Computed values

According to DFT-HSE06, AlAgIrMg [F-43m] (cell parameters taken from MgIrRhAl) has a theoretical band gap of 0.00 eV. According to DFT-PBEsol, ordered Sc0.5Al0.5N [P-4m2] (4.5 GPa) has a lowest optical phonon at the zone centre (negative if imaginary) of 267.4 cm⁻¹, a mean lattice thermal conductivity at 300 K of 86.05 W/(m K), a lattice thermal conductivity across the c axis at 300 K of 101.4 W/(m K), a lattice thermal conductivity along the c axis at 300 K of 55.31 W/(m K) and a mean lattice thermal conductivity at 300 K with a single isotope of each element of 86.12 W/(m K). At the DFT-PBEsol level, Cr2WNb [Fm-3m] shows a bulk modulus of 263 GPa. According to PET-OMat-S (machine-learned potential), LiLuS2 [I41/amd] (remark: without LO-TO splitting) has a top optical phonon of 289 cm⁻¹. At the DFT-r2SCAN level, Li2KCsS2 [P4mm] shows a theoretical band gap of 3.13 eV. According to PET-MAD-S 1.6 (machine-learned potential), CuAgHgSnS4 [I-4] (+1.5% biaxial strain in the (001) plane) (remark: without LO-TO splitting) has a top optical phonon of 312 cm⁻¹. At the DFT-PBEsol level, CuPdRb2F6 [Fm-3m] (cell parameters taken from Rb2PdAgF6) shows a net moment of 0.08 μB per atom. At the r2SCAN+SOC level, Gd2AsO2 [I4/mmm] shows a density of states within about 0.2 eV of the Fermi level of 0.165 states/eV per atom, a largest spin moment on one atom of 6.728 μB and a largest orbital moment on one atom, in size of 0.003 μB. According to PET-OMat-S (machine-learned potential), Ga2MoVSc2 [P-4m2] has an energy of formation of -0.36 eV per atom. According to PET-OMat-S (machine-learned potential), Cu2Ta3ZrHf2 [I4mm] has a shear modulus (Hill average) of 57.67 GPa, a Young's modulus (Hill average) of 152.3 GPa, a highest zone-centre vibration of the computed cell of 197.1 cm⁻¹, an energy of mixing from HfZr2Cu and HfTa2Cu in the P4/mmm structure of 16.86 meV/atom and a Poisson's ratio (Hill average) of 0.321. At the DFT-PBEsol level, BiAgCaO4 [I-4] shows a lowest optical phonon at the zone centre (negative if imaginary) of 37.93 cm⁻¹. According to TASK, HfHgCl6 [R-3] has a mean electron mass of 0.74 electron masses. At the DFT-r2SCAN level, Cd5OSe4 [I-4m2] shows a hole mass (harmonic mean over directions) of 0.240 m_e. At the DFT-r2SCAN level, Hf2NaN3 [P-3m1] shows a volume of 12.5 Å³ per atom. At the DFT-r2SCAN level, NbTl2CsSe4 [I-42m] shows a density of 5.686 g/cm³, a mean distance to the nearest neighbour of 2.767 Å, a lattice constant a of 7.971 Å, a lattice constant c of 8.737 Å and a mean distance from the Cs site to its 14 nearest neighbours of 3.907 Å. According to DFT-PBEsol, BaTe3 [Cmcm] has a bulk modulus of 18 GPa.